C (Fd-3m), O on C's site next to Sn on C's site, charge -1, spin 1/2, about C1 symmetry, nucleus: Sn with 1 O at 1.84 Å and 7 C at 1.92 to 2.56 Å, part of the defect, 2.52 Å from the atom with the most spin; DD-PBE0 on HSE06 geometries; net spin on the atom (in its Voronoi cell): 0.005 electrons
gas-phase protolysis Pt(CH3)(cod)Cl + HCl → Pt(cod)Cl2 + CH4, cod: 1,5-cyclooctadiene; ωB97M-V//ωB97X-D3(BJ) (remark: this method missed its lab check on transition metals' reaction enthalpies); reaction enthalpy at 298 K: -86.0 kJ/mol; Gibbs energy of reaction at 100 °C and 1 bar: -80.5 kJ/mol; Gibbs energy of reaction at 200 °C and 1 bar: -78.9 kJ/mol; Gibbs energy of reaction at 300 °C and 1 bar: -77.0 kJ/mol; Gibbs energy of reaction at 400 °C and 1 bar: -75.0 kJ/mol
CdTe (cadmium telluride), Sn substitutional on Cd (Sn_{Cd}), most stable configuration of each charge state; r2SCAN (remark: not checked against measurements); transition level above valence band (+2/+1): 0.37 eV; pressure coefficient of the transition level's height above the valence band (+2/+1): -4 meV/GPa; pressure coefficient of the transition level's depth below the conduction band (+2/+1): 83 meV/GPa; vs experimental value: CdTe (F-43m): defect level above the valence band 0.8 eV (for Sn, deep donor, Sn2+/3+ level)
bare TiN(100) surface, C atom (in C9H21O3Ti; bonded to 3 H and C; one of 6 alike) of the adsorbed product of the step Ti(OiPr)4 → Ti(OiPr)3* + OiPr*, adsorbate coverage of 0.86 per nm²; r2SCAN ΔSCF on r2SCAN+rVV10 geometries (remark: not checked against measurements; not fully relaxed in its magnetic state; the product may have lower forms; the hole is probably overscreened in this small cell); core-level C 1s binding-energy shift (relative to C bonded to 3 H and C in gaseous Ti(OiPr)4, after adding the adsorbate-free surface's work function): -1.22 eV; final-state (screening) part of the C 1s shift (relative to C bonded to 3 H and C in gaseous Ti(OiPr)4, after adding the adsorbate-free surface's work function): -1.77 eV
a Si vacancy with added 2 H near the interface of Si3N4 on Si(001), 1.2 Å into the Si from interface 1; r2SCAN (remark: one site in one model; includes a wider rearrangement of the stack; its rebonding leaves an atom further out short of a bond; not checked against measurements); binding energy (positive if bound) relative to 2 separate atoms of interstitial H 8.5 Å into the Si (Fermi level at the VBM of Si): 3.66 eV
amorphous oxide of Ga and Zn in the atomic ratio 1:2, H atom (neighbours Zn at 1.75 Å (which has 3 O), Zn at 1.79 Å (3 O), Zn at 1.90 Å (4 O); nearest O at 2.54 and 2.55 Å) at interstitial H (charge -1; as H on metal; nearest metals Zn at 1.7 Å, Zn at 1.8 Å, Zn at 1.9 Å, Zn at 2.6 Å and Zn at 3.3 Å); r2SCAN (remark: such values missed their lab check, which had only other elements; a learned potential made the glass; usually not the lowest form at this charge); quadrupole coupling C_Q of ²H: -0.039 MHz; field-gradient asymmetry η: 0.54
ordered AlSb0.75As0.25 (P-43m, #215), bromine incorporated on the arsenic sublattice, alloy with ordered site occupancies; r2SCAN+rVV10 with HSE06 band edges (remark: a further charge may be stable); highest stable charge: 2 e; lowest stable charge: 0.00 e
α-cristobalite SiO₂(101) slab with 4.9 single Si–OH groups per square nanometer of surface, reaction B-O-H* + GaMe3 → B-O-GaMe2* + CH4 (next cycle's ligand exchange; following O-H* + BCl3 → O-BCl2* + HCl and then O-BCl2* + H2O → O-BCl(OH)* + HCl and then O-BCl(OH)* + H2O → O-B(OH)2* + HCl; the grafted B is bonded to one O of the surface), slab area 1.63 nm² per cell; HSE06-D3(BJ)//r2SCAN+rVV10 with a ωB97M-V cluster correction (remark: r2SCAN+rVV10 missed its lab check on barriers); activation barrier (from the adsorbed state): 1.14 eV; transition-state energy (relative to the separated reactants): 0.28 eV; reverse barrier (from the adsorbed products): 1.68 eV; overall barrier (largest rise from any state to a later one, desorption included): 1.14 eV
wurtzite AlN (P63mc), vacancy of Al next to a vacancy of N, net spin 1 μB at charge -1 and 0 μB at charge -2; HSE06 + one-dimensional multiphonon theory (remark: the carrier changes its orbital on the way; from an extrapolated curve; other routes probably dominate; such values missed their lab check badly, and real capture can be far faster); direct multiphonon capture cross-section at 300 K (hole capture at charge -2): 1.6e-18 cm²; direct multiphonon capture cross-section at 150 K (hole capture at charge -2): 9.5e-19 cm²; direct multiphonon capture cross-section at 450 K (hole capture at charge -2): 4.3e-18 cm²; direct multiphonon capture coefficient at 300 K (hole capture at charge -2): 1.4e-11 cm³/s; activation energy of the capture cross-section near 300 K (hole capture at charge -2): 0.05 eV
a-In–Ga–Zn–O with cation ratio In:Ga:Zn = 5:1:3, Zn atom (bonded to 4 O; 2.87 Å from the defect) at an O vacancy (charge 0; the missing O was bonded to 2 In and 2 Zn; nearest metals Zn at 1.5 Å, In at 1.9 Å, In at 2.0 Å, Zn at 2.9 Å and Zn at 3.5 Å); HSE06 on r2SCAN geometries (remark: such values missed their lab check; a learned potential made the glass; the structure isn't a minimum in HSE06); quadrupole coupling C_Q of ⁶⁷Zn: 21.8 MHz
amorphous In-Ga oxide (In:Ga = 1:1), Ga atom (neighbours O at 1.88, 1.93, 1.95, 1.98 and 2.06 Å; nearest metal Ga at 2.93 Å), defect-free, quenched sample 8; LAK ΔSCF on r2SCAN geometries (remark: not checked against measurements; a learned potential made the glass); core-level Ga 2p binding-energy shift (relative to its element's mean in the defect-free film): -0.38 eV
rupture of the Si–O linkage of Si(CH₂CH₂CF₃)(CH₃)₂–OSiH₃ by aqueous H₃PO₄, as a cluster model of a silylated oxide or low-k film, explicit solvation by 3 extra waters, 1 molar etchant, direct channel, not via an adduct; ωB97M-V/SMD//B3LYP-D4 (remark: this method missed its lab check); electronic energy of the reactant complex relative to the separated reactants: -43.0 kJ/mol; electronic energy of the transition state relative to the separated reactants (Si-O forms, Si-O breaks and 3 H transfers): 40.1 kJ/mol; electronic energy of the product complex relative to the separated reactants: -48.1 kJ/mol
BaTiO₃ (perovskite) with 2 K_Ba and 1 O-site vacancy per 8 f.u., most favorable arrangement found, cell and ions relaxed, space group Cm (No. 8), referred to pseudo-cubic axes a ≤ b ≤ c; r2SCAN+rVV10 (remark: not checked against measurements); lattice constant a: 3.968 Å; lattice constant b: 3.968 Å; lattice constant c: 4.050 Å; volume per formula unit: 63.78 Å³; mean bond angle at the anions that join octahedra: 170.0 degrees; largest deviation of a cell angle from 90°: 0.2 degrees
cyclo[CH2CH2CH2CH2CH2CH2] adsorbed on Si/Ti-terminated Ti5Si3(0001); rev-vdW-DF2 (remark: the program warned about an electronic state); C-C bond length within the adsorbate: 1.53 Å
bilayer of GaSe-type GaInSe2 (Se-Ga-In-Se from the bottom) on ZrSe2 with its upper layer shifted 7/12 of the cell's long diagonal from AbC CbbC stacking, sites lettered bottom to top, anions in capitals, strained to a common lattice, AbC AccA at 1/3; r2SCAN+rVV10 (remark: not checked against measurements); energy relative to AbC AccA stacking: 18.97 meV per unit cell; interlayer spacing between the facing atomic planes: 3.286 Å; electrostatic potential step (vacuum above minus below): -288.2 mV
aqueous-phase silicon–nitrogen bond scission by two HF in silicon nitride modeled as the Si(NHSiH₃)(NH₂)₂-NH₂ cluster, extra explicit H2O: 3, etchant: 1 mol/L, preassociated, mechanism: associative; LC-ωPBE-D3(BJ)/SMD//B3LYP-D4 (remark: this method missed its lab check); Gibbs energy of the third transition state relative to the separated reactants (Si-O forms and H transfer, 25 °C): -38.9 kJ/mol; Gibbs energy of the fourth intermediate relative to the separated reactants (adduct, 25 °C): -67.9 kJ/mol; Gibbs energy of the fifth intermediate relative to the separated reactants (adduct, 25 °C): -60.6 kJ/mol; Gibbs energy of the fourth transition state relative to the separated reactants (H transfer, 25 °C): -52.8 kJ/mol; Gibbs energy of the sixth intermediate relative to the separated reactants (adduct, 25 °C): -123.9 kJ/mol; Gibbs energy of the fifth transition state relative to the separated reactants (Si-N breaks, 25 °C): -84.1 kJ/mol
F in-diffusion at Ni/Si-terminated NiSi(010), cell convention b < a < c, the least tightly bound atom in a 5.2 F/nm² overlayer (3 per cell), the others kept adsorbed, most stable site on the surface → most stable site with depth d ≤ 2.15 Å; rev-vdW-DF2 (remark: not checked against measurements; rough, as the saddle is mainly a motion of other atoms; the saddle leads to a state with a displaced host atom); zero-point correction to the barrier: -0.01 eV; rate prefactor (300 °C): 2.3e+12 s⁻¹
Al(dmap)Cl2 adsorbed on Al/Cu-terminated η2-CuAl(001) (axes b < c < a), dmap: 1-dimethylamino-2-propoxide; r2SCAN+rVV10//rev-vdW-DF2 (remark: the same calculation in rev-vdW-DF2 missed its lab check); adsorption energy (negative if bound): -2.22 eV; formation energy (against Al(s), CH4(g), H2O(g), NH3(g), HCl(g) and H2(g)): -1.38 eV
monoclinic HfO2 (P21/c), Lu on Hf's site next to Nb on Hf's site, in its lowest form at each charge; HSE06 (remark: the supercell may bias an open shell's anisotropy; not checked against measurements); transition level above the valence band top at a hydrostatic volume change of -1.5% (+1/0): 0.295 eV; transition level above the valence band top at a hydrostatic volume change of +1.5% (+1/0): 0.308 eV; transition level above the valence band top at -2% biaxial strain in the (001) plane (+1/0): 0.315 eV; transition level above the valence band top at +2% biaxial strain in the (001) plane (+1/0): 0.330 eV; transition level above the valence band top at -1% strain under uniaxial stress along [100] (+1/0): 0.302 eV; transition level above the valence band top at +1% strain under uniaxial stress along [100] (+1/0): 0.290 eV
NbP (niobium phosphide) (I4₁md), suspended (112)-oriented film, 1.09 nm in thickness,, 10 atomic layers thick, inequivalent surfaces, Nb-terminated top covered by an ordered hydrogen overlayer at 3.4 atoms nm⁻²; RPBE on rescaled r2SCAN geometries (remark: not checked against measurements); adsorption energy per H atom (against ½ H2, negative if bound, without zero-point energy): -0.71 eV
gaseous AlBr3(PMe3), name: tribromo(trimethylphosphine)aluminium; G0W0@ωB97X-D3(BJ)//ωB97X-D3(BJ) (remark: not checked against measurements); binding energy of occupied level 2 (counted from the highest, with levels of like energy grouped): 10.3 eV; binding energy of occupied level 3 (counted from the highest, with levels of like energy grouped): 10.6 eV; binding energy of occupied level 4 (counted from the highest, with levels of like energy grouped): 11.8 eV; binding energy of occupied level 5 (counted from the highest, with levels of like energy grouped): 13.3 eV; binding energy of occupied level 6 (counted from the highest, with levels of like energy grouped): 14.2 eV; binding energy of occupied level 7 (counted from the highest, with levels of like energy grouped): 14.8 eV
HfC (hafnium carbide) (Fm3̄m), W at an interstitial site (Wᵢ); r2SCAN; Bader charge of W: 1.11 e; magnetic moment of W: 0 μB; relaxation volume: 29.4 Å³; shortest W-C distance: 1.97 Å; shortest W-Hf distance: 2.49 Å
Co(H₂PO₄)₂(H₂O)₄(aq) + H₂PO₄⁻ = Co(H₂PO₄)₃(H₂O)₃⁻ + H₂O, ligand, in any protonation state: phosphate; r2SCAN-D4/SMD//B3LYP-D4 with no outer waters (remark: the same calculation in ωB97M-V/SMD missed its lab check; the method's mean absolute error on like measurements is 10.1 log units); log10 of the binding constant at 25 °C: 4.7
a 3-atom Mn cluster on bare MgO(100), lowest form found, unreacted with the surface; rev-vdW-DF2 (remark: the same calculation in r2SCAN+rVV10 missed its lab check); binding energy per atom against isolated adatoms (positive if bound): 0.59 eV; energy to detach one atom as an isolated adatom: 1.19 eV; binding energy per atom against free atoms (positive if bound): 1.45 eV